{"formula": "(110) TaCo2Al surface", "sg": "P4/mmm, no. 123", "case": "5.9 Å film", "xc": "PET-OMAD-S (machine-learned potential)", "surface energy σ [J m-2]": 2.41}
{"formula": "TiCo2NiSi5", "sg": "Imm2, no. 44", "case": "neutral B in an interstitial position, 36-atom cell, from the pure elements", "xc": "r²SCAN+rVV10", "remark": "doubtful: it includes the strain energy of another functional's geometry", "formation energy E_f [eV]": 1.10}
{"formula": "ordered Ge0.5Si0.5S2", "sg": "I-4, no. 82", "xc": "DFT (PBEsol)", "a [Å]": 5.546, "unit cell dimension c [Å]": 8.806}
{"formula": "RhSb2Se8", "sg": "P-1, no. 2", "xc": "PET-OMAD-S (machine-learned potential)", "K0 [GPa]": 46}
{"formula": "CoNi2Si6", "sg": "Immm, no. 71", "xc": "DFT (PBEsol)", "a [Å]": 3.779, "lattice parameter b [Å]": 5.350, "unit cell dimension c [Å]": 11.32, "crystal density [g/cm³]": 5.005, "mean NN distance [Å]": 2.302, "Ni–neighbour distance averaged over the 8 closest atoms [Å]": 2.321}
{"formula": "ScTaPt2", "sg": "Amm2", "case": "(010) surface, 4.4 Å film", "xc": "DFT (PBEsol)", "surface energy σ [J m-2]": 2.07}
{"formula": "(001) Ti6GaAl5 surface", "sg": "C2/m, no. 12", "case": "11.8 Å film", "xc": "PET-MAD-S 1.6 (machine-learned potential)", "surface energy σ [J m-2]": 1.91}
{"formula": "CoNi3Ge2Si2", "sg": "Pm, no. 6", "xc": "DFT (PBE)", "theoretical bandgap [eV]": 0.00}